Computed values

Sr2P3 (P21/c) by HSE06 hybrid DFT => theoretical smallest direct band-gap energy Eg,dir 1.77 eV, bandgap calculated with spin–orbit coupling (SOC) 1.69 eV
Pt₂Au₁₃ (P1̄, No. 2) by r2SCAN meta-GGA => minimum platinum–gold bond distance d_min 2.85 Å, distance between nearest gold atoms 2.86 Å
Nd₃Zn₁₁ (Immm, No. 71) by r2SCAN meta-GGA => enthalpy of formation -0.37 eV/atom
La3PdIn11 (P4/mmm) by r2SCAN meta-GGA => DOS at EF 0.44 per eV per atom
ScHfAg₂Sn₂ (P3m1, No. 156) by r2SCAN meta-GGA => λ at the reflectance dip 410 nm, reflectivity at the bottom of the spectral dip 46 %
V₂Te₃ (P1̄, No. 2) by r2SCAN meta-GGA => Fermi-level density of states g(EF) in the presence of SOC 0.28 per eV per atom
Rb₂MnFeBr₆ (C2/m, No. 12) by r²SCAN+U+rVV10 => effective density of states for holes at room temperature 2.4e+20 per cm³, splitting between the top valence band and the next same-spin band 0.21 eV, separation of the valence-band edges of the two spin channels 0.28 eV
Nb₁₂AuSn₃ (Pmmm, No. 47) by r2SCAN meta-GGA => distance between nearest niobium atoms 2.51 Å, minimum niobium–tin bond distance d_min 2.92 Å, minimum niobium–gold bond distance d_min 2.93 Å
kojonenite (Pd₇SnTe₂) by r2SCAN meta-GGA => DOS at EF 0.46 per eV per atom
KTl3(SeO3)2 (P-3m1) by r2SCAN meta-GGA => theoretical smallest direct band-gap energy Eg,dir 3.72 eV, bandgap calculated with spin–orbit coupling (SOC) 3.39 eV
Ta₅Cu₄Si₄ (I4/m, No. 87) by r2SCAN meta-GGA => optical absorption per unit volume of a small spherical particle in water between 400 and 700 nm 13 μm²/μm³, optical absorption per unit volume of a small spherical particle in water between 700 and 1350 nm 4.3 μm²/μm³
In₄BiTe₂ (I4₁/amd, No. 141) by r²SCAN+rVV10 => avg. Bader vol. (In) 28.4 Å^3, avg. Bader vol. (Bi) 35.5 Å^3, avg. Bader vol. (Te) 38.6 Å^3